Simulation summary

triclinic PbAgF6 (P-1) by DFT (r2SCAN) -> electron effective mass 25.00 m_e
RbNaSiS3 (P-1) by r2SCAN+rVV10 -> electron effective mass 1.40 m_e